DFT results

According to DFT-r2SCAN, RhPd6Ag7Zn6 (Cm) has a net magnetic moment of 0.0 μB/atom. At the DFT-r2SCAN level, trigonal ordered Cs0.75Rb0.25Sc3Hf2N6 (P-3m1) shows a formation energy of -1.8 eV/atom. According to r²SCAN+rVV10, monoclinic LaGeO2N (C2/c) has a shear modulus of 54 GPa and a Young's modulus of 139 GPa. At the DFT-HSE06 level, Ca2Ru2O7 (Fd-3m) shows a computed least direct gap of 0.84 eV. At the DFT-r2SCAN level, orthorhombic NaCu2Ta4O12 (Pmmn) shows a net magnetic moment of 0.1 μB/atom. According to DFT-r2SCAN, the (001) surface of KNH2 (P21/m) has a surface energy of 0.1 J/m2. According to r²SCAN+U, the (10-10) surface of Mn2Cr5SbO12 (P-3m1) has a surface energy of 1.8 J/m2. At the r²SCAN+U+rVV10 level, triclinic La2CuO2(O2)2 (P-1) shows a density of 6.53 g/cm³ and an energy above competing phases of 114 meV/atom. According to DFT-r2SCAN, a (1 1 1)-oriented monoclinic CaCoSi2 surface (P2_1/m) (spin polarization neglected) has a work function of 3.8 eV. At the HSE06 with spin-orbit coupling level, CuGaAl2As2S2 (P-4m2) shows an excess of the least direct gap over the band gap by HSE06 with spin-orbit coupling of 0.00 eV and a narrowing of HSE06's band gap by spin-orbit coupling of 0.05 eV. At the r²SCAN+rVV10 level, tetragonal Li5Bi4S9 (I4/mmm) shows a bulk modulus of 52 GPa. According to DFT-r2SCAN, hexagonal CaWN2 (P6_3/mmc) has a density of 9.33 g/cm³, an energy above competing phases of -82 meV/atom and a cohesive energy of 6.00 eV/atom. According to DFT-PBEsol, TiNbPt3 (I4mm) has a bulk modulus of 243 GPa. According to DFT-r2SCAN, rhombohedral MgGa2Te4 (R3) has a volume of 35 Å³/atom. According to DFT-r2SCAN, Y2WOs3Si4 (C222) has a density of 10.23 g/cm³, an energy above competing phases of 92 meV/atom, a cohesive energy of 6.55 eV/atom and a states at Fermi level of 0.54 per eV per atom. At the DFT-HSE06 level, NaLiZn2Ga2Si6S6 (C2/m) shows a computed band gap of 1.4 eV.